DFT results

Calculations on orthorhombic antipolar HfO$_{2}$ (space group No. 61, Pbca) containing magnesium on 3.12% of its cation sites and charge-balancing oxygen vacancies on 1.56% of its O sites (clamped to the polar phase's (001) plane at -1% biaxial strain, in its own lowest orientation, one quasi-random Hf31MgO63 cell) with r2SCAN+rVV10 yield a mean Bader charge of Mg of 1.77 e, a mean Bader charge of Hf of 2.73 e and a mean Bader charge of O of -1.37 e.
Calculations on polar orthorhombic (Pca21) Hf$_{0.5}$Zr$_{0.5}$O$_{2}$ with Mg on 3.12% of the cation sites and compensating vacancies on 1.56% of the O sites (clamped to the polar phase's (111) plane at 0% biaxial strain, in its own lowest orientation, one quasi-random Zr16Hf15MgO63 cell) with r2SCAN+rVV10 yield a mean Bader charge of Mg of 1.77 e, a mean Bader charge of Hf of 2.73 e, a mean Bader charge of Zr of 2.69 e and a mean Bader charge of O of -1.36 e.
Calculations on ZrO$_{2}$ in the tetragonal P42/nmc structure with Mg replacing 3.12% of the cations, charge-balanced by vacancies on 1.56% of the O sites (clamped to the polar phase's (111) plane at -2% biaxial strain, in its own lowest orientation, one quasi-random Zr31MgO63 cell) with r2SCAN+rVV10 yield a mean Bader charge of Mg of 1.77 e, a mean Bader charge of Zr of 2.69 e and a mean Bader charge of O of -1.35 e.